Calculations on Y₄AgAu₂ (space group R3̄m) with r²SCAN yield a real part of the dielectric function at 633 nm of -5.3 and an ε_2 at 633 nm of 7.1.

Calculations on Ba₂Ag₅Zn₅ (space group Pmmm) with r²SCAN yield a real part of the dielectric function at 633 nm of -13 and an ε_2 at 633 nm of 14.